Computed values

crystal & space group & case & theory & remark & effective mass of electrons [m_0] \\
\hline
monoclinic Ta2HfNiO8 & P2, #3 & - & GGA-PBE & doubtful & 2.18 \\
GaAlBAs3 & C2221 & - & WC & - & 0.33 \\
HfSiC2 & P63mc & - & GGA-PBEsol & - & 0.31 \\
monoclinic SnGeSi2O8 & C2, #5 & ε_[100] = +0.8%, uniaxial & PBE+D3(BJ) & - & 0.56 \\
Ga4Se3S & P3m1 & +1.8% shear strain between [11-20] and [0001] & vdW-DF & - & 0.14 \\
MgO & Fm-3m & +1.5% uniaxial strain along [110], other dimensions held & PBE+D3(BJ) & - & 0.35 \\
monoclinic Ag3LiI4 & C2/m, #12 & - & mBJ & - & 0.42 \\
orthorhombic lanthanum tantalate & Pmn2_1, #31 & - & DFT-LDA & - & 0.75 \\
rhombohedral TiMg2GeO6 & R3, #146 & ε_[0001] = -1%, uniaxial & DFT-LDA & - & 1.40 \\
rhombohedral Sc2BaB2O7 & R32, #155 & - & GGA-PBE & - & 0.64 \\
trigonal Hf2S3Se & P3m1, #156 & - & DFT-LDA & - & 0.54 \\
orthorhombic CsO3Cl & Pmn2_1, #31 & under biaxial strain of +1.5% in the (100) plane & GGA-PBE & - & 1.62 \\